We ran DFT-PBEsol on intermetallic Ti3NbCo8 (space group No. 115) (under uniaxial strain of +1% in the [110] direction) and found that its density of states within about 0.4 eV of the Fermi level is 1.429 states/eV per atom, its energy relative to the unstrained cell is 0.892 meV/atom and its uniaxial stress, positive in tension is 2.619 GPa.
We ran r2SCAN+rVV10 on IrPt2Ni5Si8 (iridium platinum nickel silicide) (space group No. 6) (-1.2% equibiaxial strain in (001)) and found that its density of states within about 0.4 eV of the Fermi level is 0.243 states/eV per atom, its energy relative to the unstrained cell is 4.566 meV/atom and its mean in-plane stress, positive in tension is -4.814 GPa.
We ran DFT (LDA) on L10 IrV (space group No. 123) and found that its density of states within about 0.4 eV of the Fermi level is 1.064 states/eV per atom.
When ordered Ge0.75Si1.25C (space group No. 156) (under 3 GPa) is calculated with rSCAN (remark: doubtful: the k-mesh, or the interpolation on it, may be too coarse), the density of states within about 0.4 eV of the Fermi level is 0.212 states/eV per atom.
When Sn4Ge7Si (space group No. 156) is calculated with DFT-PBE, the density of states within about 0.4 eV of the Fermi level is 0.129 states/eV per atom.
We ran DFT-PBEsol on Nb3WO8 (space group Cmmm) (+2% biaxial strain in the (010) plane, other dimensions held) and found that its density of states within about 0.4 eV of the Fermi level is 0.476 states/eV per atom, its energy relative to the unstrained cell is 17.54 meV/atom and its mean in-plane stress, positive in tension is 12.34 GPa.
We ran DFT-PBEsol on HfTaMoC3 (space group P-3m1) (-0.75% uniaxial strain along [11-20]) and found that its density of states within about 0.4 eV of the Fermi level is 0.345 states/eV per atom, its energy relative to the unstrained cell is 1.062 meV/atom and its uniaxial stress, positive in tension is -3.565 GPa.
We ran PBE+D3(BJ) on WMo2ReS8 (tungsten molybdenum rhenium sulfide) (space group No. 25) and found that its density of states within about 0.4 eV of the Fermi level is 0.237 states/eV per atom.
We ran DFT-PBE on Ta2Nb2VMoN6 (space group P-6) (+1% uniaxial strain along [0001]) and found that its density of states within about 0.4 eV of the Fermi level is 0.362 states/eV per atom.
We ran DFT (r2SCAN) on CoPtSi2 (cobalt platinum silicide) (space group No. 6) (under 3 GPa) and found that its density of states within about 0.4 eV of the Fermi level is 0.204 states/eV per atom.
When Ge3N2P2 (space group No. 6) (-1% equibiaxial strain in (001)) is calculated with DFT-PBE, the density of states within about 0.4 eV of the Fermi level is 0.123 states/eV per atom and the mean in-plane stress, positive in tension is -1.901 GPa.
When intermetallic Ti5Co11 (space group No. 99) (+0.8% equibiaxial strain in (100)) is calculated with DFT-PBEsol, the density of states within about 0.4 eV of the Fermi level is 1.153 states/eV per atom, the spin polarisation near the Fermi level is -33.18 %, the largest spin moment on one atom is 1.110 μB, the energy relative to the unstrained cell is 0.803 meV/atom and the mean in-plane stress, positive in tension is 1.698 GPa.
When BaSi6 (barium silicide) (space group No. 63) is calculated with r2SCAN+D3(BJ), the density of states within about 0.4 eV of the Fermi level is 0.268 states/eV per atom.
We ran PBE+D4 on In4Ga2As3Sb3 (space group No. 38) (under 4.5 GPa) and found that its density of states within about 0.4 eV of the Fermi level is 0.309 states/eV per atom.
When Ge2Si5C5 (space group No. 8) (under 4.5 GPa) is calculated with RPBE, the density of states within about 0.4 eV of the Fermi level is 0.134 states/eV per atom.
We ran DFT-PBE on intermetallic MnGa4 (space group No. 229) (-3% axial strain along [110] at fixed cross-section) (remark: doubtful) and found that its density of states within about 0.4 eV of the Fermi level is 0.355 states/eV per atom.
When HfCoNiSi2 (space group Cmme) is calculated with DFT-PBEsol, the density of states within about 0.4 eV of the Fermi level is 0.578 states/eV per atom and the energy relative to the Cccm order is -0.913 meV/atom.
We ran DFT (r2SCAN) on Nb2CN (space group Pm) (-3% biaxial strain in the (100) plane) and found that its density of states within about 0.4 eV of the Fermi level is 0.357 states/eV per atom, its energy relative to the unstrained cell is 36.84 meV/atom and its mean in-plane stress, positive in tension is -18.48 GPa.
When WN (tungsten nitride) (space group No. 186) (under uniaxial strain of -1% in the [0001] direction) is calculated with DFT-PBEsol, the density of states within about 0.4 eV of the Fermi level is 0.377 states/eV per atom, the energy relative to the unstrained cell is 1.586 meV/atom and the uniaxial stress, positive in tension is -5.736 GPa.
When Mo3ReS6Se2 (space group No. 156) is calculated with DFT (LDA), the density of states within about 0.4 eV of the Fermi level is 0.241 states/eV per atom.
We ran DFT-PBE on SnFeGe (space group Ima2) (spins alternating (110) planes) and found that its density of states within about 0.4 eV of the Fermi level is 0.832 states/eV per atom, its largest spin moment on one atom is 1.563 μB and its energy relative to the ferromagnetic start is 125.9 meV per Fe atom.
When ordered Hf0.375Ti0.625N (space group No. 115) is calculated with BLYP, the density of states within about 0.4 eV of the Fermi level is 0.429 states/eV per atom.
We ran DFT-PBEsol on Co8Si3Ge (space group Pm) (no spin) and found that its density of states within about 0.4 eV of the Fermi level is 1.036 states/eV per atom and its energy relative to the ferromagnetic start is 4.13 meV per Co atom.
When spinel CoNi2S4 (+2.4% equibiaxial strain in (001)) is calculated with DFT-PBE, the density of states within about 0.4 eV of the Fermi level is 0.558 states/eV per atom.
We ran DFT (r2SCAN) on intermetallic TiMo2NbCo8 (space group No. 156) and found that its density of states within about 0.4 eV of the Fermi level is 1.070 states/eV per atom, its spin polarisation near the Fermi level is -28.12 % and its largest spin moment on one atom is 1.759 μB.
We ran DFT-PBEsol on HfZr2CrF12 (hafnium zirconium chromium fluoride) (space group No. 166) (+3.6% equibiaxial strain in (0001)) (remark: doubtful) and found that its density of states within about 0.4 eV of the Fermi level is 0.582 states/eV per atom and its spin polarisation near the Fermi level is 30.98 %.
When Ta2VC3 (tantalum vanadium carbide) (space group No. 15) (under +3.38% shear between [100] and [010]) is calculated with rSCAN, the density of states within about 0.4 eV of the Fermi level is 0.418 states/eV per atom.
We ran DFT-PBE on Pb3Zn3S2Se4 (space group No. 99) (remark: doubtful) and found that its density of states within about 0.4 eV of the Fermi level is 0.132 states/eV per atom.
We ran PW91 on W2MoN3 (space group P3m1) and found that its density of states within about 0.4 eV of the Fermi level is 0.686 states/eV per atom.
We ran DFT-PBEsol on intermetallic In5GaBi6 (space group No. 115) (under biaxial strain of +1.5% in the (100) plane, other dimensions fixed) (remark: doubtful) and found that its density of states within about 0.4 eV of the Fermi level is 0.281 states/eV per atom and its energy relative to the unstrained cell is 2.991 meV/atom.
When WMo3SeTe7 (space group No. 6) (under uniaxial strain of +0.5% in the [100] direction) is calculated with DFT-PBEsol, the density of states within about 0.4 eV of the Fermi level is 0.357 states/eV per atom.
When Hf8C3N3 (space group No. 12) (-1% equibiaxial strain in (001)) is calculated with DFT (r2SCAN), the density of states within about 0.4 eV of the Fermi level is 0.421 states/eV per atom, the energy relative to the unstrained cell is 3.329 meV/atom and the mean in-plane stress, positive in tension is -3.987 GPa.